With r²SCAN+U, we obtain for orthorhombic perovskite CaCoO3 in Pnma a principal EFG component Vzz at the Ca site of -2.31 ×10²¹ V/m², a (Vxx − Vyy)/Vzz at the Ca site of 0.09, an absolute value of the nuclear quadrupole coupling constant of calcium of 2.28 MHz, a highest Ca NQR frequency of 0.487 MHz, a principal EFG component Vzz at the Co site of 9.48 ×10²¹ V/m² and a (Vxx − Vyy)/Vzz at the Co site of 0.14.
Calculations on Fe1 Ir4 Ti1 Zn2 in P4/mmm with r2SCAN yield a relative change in magnetic moment per unit volumetric strain, (dM/M)/(dV/V) of 0.44 and a K of 249 GPa.
Calculations on ZrTiFe4 in F-43m with r2SCAN yield a relative change in magnetic moment per unit volumetric strain, (dM/M)/(dV/V) of 1.09 and a K of 142 GPa.
Calculations on As6 Si2 Sr5 in Pbam with r²SCAN+rVV10 yield a calculated minimum direct band gap of 0.31 eV.
Calculations on C17H14ClN3O4 in C2/c with r²SCAN+rVV10 yield a minimum hydrogen–nitrogen bond distance d_min of 1.04 Å, a minimum carbon–hydrogen bond distance d_min of 1.08 Å, a minimum carbon–nitrogen bond distance d_min of 1.32 Å, a NN C–C separation of 1.36 Å and a minimum oxygen–chlorine bond distance d_min of 1.45 Å.
With r2SCAN, we obtain for Ni6 Ta1 Ti1 in P-6m2 an electronic density of states at the Fermi level N(EF) of 0.43 per eV per atom.
Calculations on La2 Mg1 O6 Ru1 in R-3 with r2SCAN yield a μ0M of 0.19 T.
With r2SCAN, we obtain for Al7 Au2 La3 in R-3m a plasma energy of 3.64 eV, a √⟨v_F²⟩ of 4.89 ×10⁵ m/s, a product of electrical resistivity ρ and carrier mean free path λ of 20.5 ×10⁻¹⁶ Ω m², a lowest plasma frequency ωp of 3.07 eV, a largest principal value of ωp of 3.90 eV and a resistivity–mean free path product along the best axis of 17.8 ×10⁻¹⁶ Ω m².
With r2SCAN, we obtain for Ag1 Au1 Mg2 in P4/mmm a Fermi-level density of states g(EF) in the presence of SOC of 0.28 per eV per atom.
Calculations on Ga2 Sr3 Zn4 in C2/m with r2SCAN yield a net magnetization of 0.1 μB per atom.
With r²SCAN+U, we obtain for Ba1 F7 Fe1 Mn1 in C2/c a density of states effective mass for electrons of 31 m₀, a conduction-band effective DOS at room temperature of 4.3e+21 cm⁻³, an energy distance to the next-lowest conduction band with the same spin orientation of 0.00 eV, a spin splitting between the conduction band edges of 3.11 eV, a mh* of 21 m₀ and a hole density-of-states effective mass of 9.1 m₀.
Calculations on Ag1 Mg5 Rh2 in Pbam with r2SCAN yield a spectral position of the reflectivity minimum of 480 nm and a dip reflectivity R_dip of 49 %.
With r2SCAN, we obtain for In8 Rh1 Y2 in P4/mmm a n(In 5p) per atom summed over filled states of 2.0 and a centroid of the occupied In 5p PDOS (EF = 0) of -3.31 eV.
Calculations on Ta5N6 in P63/mcm with r2SCAN yield an elastic constant C11 of 553 GPa, an elastic constant C12 of 202 GPa, an elastic constant C13 of 175 GPa, an elastic constant C33 of 569 GPa and an elastic constant C44 of 172 GPa.
Calculations on Cu1 La2 Pt4 Zn3 in P-4m2 with r2SCAN yield a lightness (L*) of 76, an a* of 5, a colour coordinate b* of 0.00 and a C* (CIELAB color) of 5.
With r2SCAN, we obtain for F3 O3 Rb3 Te1 in R3 a n(Rb 4p) per atom summed over filled states of 6.0, a Rb 4p-band center vs. VBM (occupied states) of -8.76 eV, a n(Te 5s) per atom summed over filled states of 0.7, a Te 5s-band center vs. VBM (occupied states) of -8.82 eV, a n(Te 5p) per atom summed over filled states of 1.2 and a Te 5p-band center vs. VBM (occupied states) of -4.52 eV.
With r²SCAN+rVV10, we obtain for Sb2 Sc1 Y1 in R-3m a compression modulus of 69 GPa.
Calculations on Hf4 N2 Ni1 in Cmcm with r2SCAN yield a lightness (L*) of 72, an a* of 0.00, a colour coordinate b* of 2 and a C* (CIELAB color) of 2.
Calculations on In2 La2 Mg1 in C2/m with r2SCAN yield a heat of formation of -0.6 eV atom⁻¹.
Calculations on Sb1 Se1 Zr1 in Immm with r2SCAN yield an interband ε2 at 3 eV of 17 and an interband ε2 at 5 eV of 12.
With r2SCAN, we obtain for Cr1 Mo3 in Fm-3m a heat of formation of 0.1 eV atom⁻¹.
Calculations on C7H7NO3S in P-1 with r²SCAN+rVV10 yield a n(N 2p) per atom summed over filled states of 1.8, a N 2p-band center vs. VBM (occupied states) of -8.29 eV, a n(S 3p) per atom summed over filled states of 2.7 and a S 3p-band center vs. VBM (occupied states) of -4.70 eV.
With r2SCAN, we obtain for the Mössbauer hyperfine parameters of 193Ir in Ca2 Ir1 Ni3 Si4 in P-4m2 an isomer shift (IS) at the Ir site relative to Ir metal of 0.58 mm/s.
Calculations on NaSr3IrO6 in R-3c with r2SCAN yield an average Bader volume per Na atom of 7.9 Å3, an average Bader volume per Sr atom of 16.4 Å3, an average Bader volume per Ir atom of 11.0 Å3 and an average Bader volume per O atom of 14.4 Å3.